First-principles data

## C1 Cl2 Eu2 N2 (100) (C2/m), 14.2 Å film
GGA-PBEsol results
electron affinity χ: 1.52 eV

## P2 Ru3 Ti1 (Pmc21)
HSE results
theoretical energy gap: 0.00 eV

## Al1 Ga1 Mg1 S3 Se1 (P1)
LAK results
electron band mass: 0.34 m₀

## Mo1 Te8 V1 W2 (P3m1), Bi_{Te} (site 3 of 8), 1 in 24
r2SCAN+rVV10 results
cell length a: 3.544 angstrom
c-axis lattice parameter: 28.48 angstrom
average distance from the dopant site to its 3 nearest neighbors: 2.896 angstrom
relative change in volume per atom: 0.122 %

## Co2FeAl (Fm-3m), Li substituting for Co, 6.25% Li
r²SCAN results
cell length a: 5.670 angstrom
average distance from the dopant site to its 8 nearest neighbors: 2.480 angstrom
relative change in volume per atom: 0.703 %

## Ba3 In1 O9 Ti2 (P-3m1), neutral Va_{Ti}, 30-atom cell, from the pure elements
MS0 results
remark: doubtful: it includes the strain energy of another functional's geometry
formation energy: 14.08 eV

## Ba2 Cu4 Ge3 Sn1 (P-4m2), neutral Cu_{Ge} (4-fold site), 30-atom cell
r2SCAN+SOC results
electronic DOS in a window of about ±0.4 eV centered on the Fermi energy: 0.474 states/eV per atom

## Si13 Sn1 (Imm2), neutral Va_{Si} (site 4 of 7), 28-atom cell, Si-rich
PET-OMat-S (machine-learned potential) results
formation energy: 2.23 eV

## Cd3 Mg2 Se1 Te4 (11-20) (R3m), 4.5 Å film
TASK results
electron affinity χ: 2.34 eV

## Na2GaI3 (C2/m)
HSE results
theoretical max. energy gap near E_F: 3.300 eV
theoretical E_gap (HOMO-LUMO): 3.300 eV

## Al5 Mo1 (C2/c)
HSE results
electronic DOS in a window of about ±0.4 eV centered on the Fermi energy: 0.222 states/eV per atom

## Au4 Y1 (001) (C2/m), 9.4 Å film
HSE results
theoretical energy gap: 0.00 eV